Simulation summary

| Crystal | Space group | Case | Method | Remark | Result |
|---|---|---|---|---|---|
| tungsten selenide (WSe2) | - | knocked-on tungsten atom, 2H polytype, bonded to 6 Se, 150-atom cell at 0 K, at r2SCAN+rVV10's lattice, kicked about 3° off [10-10], 65° from pointing at a bonded neighbour, on a line that passes 1.5 Å from the W atom 2.9 Å ahead | r²SCAN molecular dynamics | - | greatest distance of the primary recoil atom from its original site for an initial kinetic energy of 6.91 eV 1.03 Å; greatest distance of the primary recoil atom from its original site for an initial kinetic energy of 11.9 eV 1.82 Å; greatest distance of the primary recoil atom from its original site for an initial kinetic energy of 14.3 eV 1.92 Å; greatest distance of the primary recoil atom from its original site for an initial kinetic energy of 17.2 eV 2.03 Å; greatest distance of the primary recoil atom from its original site for an initial kinetic energy of 20.6 eV 2.16 Å; greatest distance of the primary recoil atom from its original site for an initial kinetic energy of 24.8 eV 2.42 Å |
| non-crystalline InGaZnO4 | - | Ga atom (bonded to 4 O; 3.73 Å from the defect) at interstitial H (charge +1; as a hydroxyl; nearest metals Ga at 2.6 Å, In at 2.7 Å, In at 2.7 Å, Ga at 3.0 Å and Zn at 3.4 Å) | r2SCAN | not checked against measurements; a learned potential made the glass; includes a lasting rearrangement of the glass; without the cell's charged background, about 0.2 eV higher per unit of positive charge; with the core hole its sign may differ | initial-state Ga 1s core-level binding energy shift relative to the Ga average in the defect-free film -0.20 eV; defect-induced initial-state shift in the Ga 1s binding energy of the same atom -0.07 eV |
| wurtzite ZnO(10-10) fluorinated to 11.9 F/nm² | - | In atom (in C2H6In; bonded to 2 C, and to O and F of the surface) of reacted InMe3 (split into C2H6In (on F and O) and CH3 (on Zn)), coverage 0.75 per nm² | PBEsol ΔSCF on r²SCAN+rVV10 geometries | its lab check passed, but had no case like this; the surface is metastable, as it has a lower form; its calibration, in a metal, may not carry over; other products may be lower | In 3d5/2 core ionization energy (relative to the vacuum level of the surface with no adsorbate, calibrated using one experimental peak) 451.12 eV |
| AlN(10-10) with all Al on-top sites singly occupied by NH2 and all N on-top sites by H | - | band of the wag of NH2 bonded to Al (mixed with the rock of NH2 bonded to Al; the higher in wavenumber of 2 such; one mode per cell) at the reacting site after the step N-H* + HfCl4 → N-HfCl3* + HCl, 0.9 nm² cell | PBEsol | not checked against measurements; the product may have lower forms; rough, from few k-points | absolute IR intensity A per cell (E ∥ surface, both directions summed) 67 km/mol |
| a-In–Ga–Zn–O with cation ratio In:Ga:Zn = 2:1:2 | - | O atom (bonded to 2 In and 1 Ga at 1.86 to 2.10 Å), defect-free, quenched sample 7 | r²SCAN with semicore states | such values missed their lab check; a learned potential made the glass | ¹⁷O NMR quadrupolar coupling parameter C_Q 6.05 MHz |
| Si dangling bond back-bonded to two Si and one O near the Al2O3/Si(001) interface | - | 0.6 Å into the Si from interface 2, the lower (001) face of Si against Al2O3, total charge 0, reaction: Si• + HF → Si-F + H | r²SCAN + harmonic transition-state theory | one path at one site in one model; the released atom ends up bonded, not free; an end point may not be fully relaxed; more than one step, with one saddle converged; the path dips below its start; only H's modes are counted; no tunnelling; not checked against measurements | H/D KIE for the forward step at 125 °C 6.4; H/D KIE for the forward step at 400 °C 2.9 |
| gaseous Ru(vtms)(CO)4 | - | name: tetracarbonyl(vinyltrimethylsilane)ruthenium | ωB97X-D3(BJ) | - | ZPE 5.194 eV |
| reaction SiH3N(CH3)2* → N(CH3)2* + SiH3* on Co/Si-terminated CoSi(100) precovered with 3.2 Me-amd per nm² | - | 1.56 nm² cell, Me-amd: N,N'-dimethylacetamidinate | rev-vdW-DF2 | this method missed its lab check on clean surfaces' barriers; it may split as it lands; the layer has a lower arrangement that the search missed; only an estimate, as no saddle converged | transition-state energy relative to the adsorbed reactant 1.84 eV |
| amorphous In-Ga-O with In:Ga = 2:1 | - | O atom (neighbours Ga at 1.88 Å (which has 4 O), Ga at 1.91 Å (4 O), In at 2.30 Å (6 O), In at 2.34 Å (6 O); 3.99 Å from the defect) at an O vacancy holding one H (charge +1; as H on metal; the missing O was bonded to 3 In and 1 Ga; nearest metals In at 2.2 Å, In at 2.2 Å, In at 2.2 Å, Ga at 2.3 Å and Ga at 4.0 Å) | HSE06 ΔSCF on r²SCAN geometries | not checked against measurements; a learned potential made the glass; without the cell's charged background, about 0.2 eV higher per unit of positive charge | O 1s binding energy relative to the average for oxygen in the defect-free film 0.52 eV |
| zinc-blende GaAs | F-43m | Be_Ga-Vac_As pair, charge -1, spin 1/2, about Cs symmetry, nucleus: Ga with 4 As at 2.45 to 2.46 Å, 4.14 Å from the atom with the most spin | DD-PBE0 on HSE06 geometries | this charge is never the stable one | Voronoi spin population of the atom 0.025 electrons |
| cubic ordered Mg0.75Cd0.25Te | P-43m | point defect Cl_i, an ordered alloy | DD-RSH-CAM | a lower state may be missing; spin-orbit coupling matters here, and is left out; the guest may have taken a host atom's site; this method missed its lab check | (-/+) defect level above the top of the valence band 1.18 eV; (-/+) defect level below the bottom of the conduction band 2.17 eV |
| Al vacancy in the near-interface region of Si3N4 on polar-face Al0.25Ga0.75N | - | 5.8 Å into the Al0.25Ga0.75N from interface 1, the metal face, (0001), of Al0.25Ga0.75N against Si3N4, at a site bonded to 4 N | r2SCAN | one site in one model; a metastable level in HSE06; the defect moves or rebonds away from this site; a broken-symmetry spin state; the same calculation in HSE06 missed its lab check | thermodynamic charge transition level ε(+2/+1) referenced to the Al0.25Ga0.75N valence band maximum 0.60 eV |
| hexagonal La2O3 | P-3m1 | Zr on La's site next to a vacancy of La, in its lowest form at each charge | HSE06 | the supercell may bias an open shell's anisotropy; not checked against measurements | CTL (-2/-3) referenced to the valence band edge, cell volume changed hydrostatically by -1.5% 5.105 eV; CTL (-2/-3) referenced to the valence band edge, cell volume changed hydrostatically by +1.5% 5.050 eV; defect level E(-2/-3) − Ev, (001) biaxial strain of -2% 5.203 eV; defect level E(-2/-3) − Ev, (001) biaxial strain of +2% 4.852 eV; CTL (-2/-3) from the valence band edge at -1% strain, [100] uniaxial loading, most favourable orientation 5.057 eV; CTL (-2/-3) from the valence band edge at +1% strain, [100] uniaxial loading, most favourable orientation 5.041 eV |
| α-cristobalite SiO2(101) surface with 4.9 single silanol groups per nm² | - | band of the rock of CH3 bonded to Si (the highest in wavenumber of 3 such; 2 modes per cell) at the reacting site after the step O-H* + SiMe3(OMe) → O-SiMe2(OMe)* + CH4, 1.6 nm² cell | PBEsol | not checked against measurements; the product may have lower forms; rough, from few k-points | absolute IR intensity A per cell (E ∥ surface, both directions summed) 290 km/mol |
| initially bare Ge(100), with buckled dimers (p(2×2)), after adsorbing 1.6 S per nm² | - | 1.28 nm² cell | r²SCAN+rVV10 | a rebuilt layer, which a real surface needn't reach; from a provisional projection | average S–Ge ICOHP of added S bonded to 3 Ge -4.09 eV; ICOBI_avg (S–Ge) for added S with 3 S–Ge bonds 0.74 |
| interstitial H in the near-interface region of a pseudomorphic In0.5Ga0.5As/InP(001) heterostructure | - | 3.1 Å into the In0.5Ga0.5As from interface 1, bonded to 1 As at charge +1, bonded to 1 Ga at charge -1 | HSE06 | one site in one model; a metastable level; its depth differs with its charge; this method missed its lab check; includes rebonding | configuration-coordinate difference ΔQ between the 0 and -1 charge states 12.5 amu^½ Å |
| wurtzite BeO | P6_3mc | point defect Nb_Be, in the growth that favours it most, with chemical potentials relative to the elements of 0 eV for Nb and -1.51 eV for Be | r²SCAN with HSE06 band edges | not converged with the cell's size; an unsure finite-size correction; not checked against measurements | formation energy in the +3 charge state with the Fermi level at the valence band maximum -5.73 eV; formation energy in the +2 charge state with the Fermi level at the valence band maximum -3.05 eV; formation energy in the -3 charge state with the Fermi level at the valence band maximum 31.96 eV; formation energy in the -4 charge state with the Fermi level at the valence band maximum 41.15 eV; formation energy in the -5 charge state with the Fermi level at the valence band maximum 51.22 eV |
| glassy Zr2Al2O7 | - | reaction Zr-O + H2 → Zr-H + H-O of one molecule with one Zr-O bond, at one 2.12 Å bond picked for a low transition state, with the attacked Zr bonded to 6 O, and the leaving O to 2 Al and 1 Zr at angles of 108° and 130° to the bond | rev-vdW-DF2 on r²SCAN+rVV10 geometries | not checked against measurements; a learned potential made the glass; the search is unsure in glasses with a metal | relative energy ΔE of the reactant complex (free gas + empty glass = 0) 0.46 eV |
| SiH3N(CH3)2 surface species on ScSi(010) with Sc and Si in the topmost layer (axis lengths c < a < b) | - | - | detailed balance with unit sticking on rev-vdW-DF2 | this method missed its lab check on binding energies; some starts fell apart, so it may be short-lived | log10 of the desorption rate constant in s⁻¹ at 200 °C 0.7; log10 of the desorption rate constant in s⁻¹ at 300 °C 3.8; log10 of the desorption rate constant in s⁻¹ at 400 °C 6.0 |
| a-In–Ga–Zn–O with cation ratio In:Ga:Zn = 10:1:1 | - | O atom (bonded to 3 In; 3.29 Å from the defect) at an O vacancy (charge 0; the missing O was bonded to 4 In; nearest metals In at 1.7 Å, In at 2.0 Å, In at 2.5 Å, In at 2.9 Å and Zn at 3.7 Å) | HSE06 on r²SCAN geometries | such values missed their lab check; a learned potential made the glass; the sign means little, as η is near 1 | ¹⁷O NMR quadrupolar coupling parameter C_Q 2.92 MHz |
| cubic hafnium nitride (HfN) | Fm-3m | phosphorus hopping between interstitial positions, at rest P takes a site of N and pushes that atom out | r2SCAN | not checked against measurements; the small cell strains the interstitial, raising its energy; the small cell strains the saddle, raising its energy | migration energy for three-dimensional diffusion excluding zero-point energy 3.21 eV; zero-point-corrected energy barrier to three-dimensional migration 3.18 eV |
| α-Al2O3 | R-3c | Zn on Al's site next to interstitial Cu, charge +1, spin 1/2, about C1 symmetry, nucleus: O with 3 Al at 1.84 to 1.96 Å, 1 Cu at 2.09 Å and 1 Zn at 2.11 Å, 2.09 Å from the atom with the most spin | DD-PBE0 on HSE06 geometries | - | isotropic part of the ¹⁷O hyperfine tensor 4.09 MHz; axial component of the ¹⁷O hyperfine tensor, (A∥ − A_iso)/2 -0.62 MHz; ¹⁷O nuclear quadrupole coupling e²Qq/h 1.53 MHz; Voronoi spin population of the atom -0.005 electrons |
| Ru/Si-terminated CsCl-type RuSi(110) precovered with 14.4 Si per nm², with C6H6 adsorbed | - | 0.97 nm² cell | optB88-vdW//rev-vdW-DF2 | the same calculation in rev-vdW-DF2 missed its lab check on clean surfaces; it binds differently on the clean surface | shift in adsorption energy vs. the clean surface (positive if weaker) 0.00 eV |
| *Al(CH3)3 → *Al(CH3)2 + *CH3 on the Al-terminated (100) facet of NiAl | - | - | rev-vdW-DF2 | this method puts whole depositions too far uphill | reaction energy at infinite separation of the adsorbed species -0.74 eV |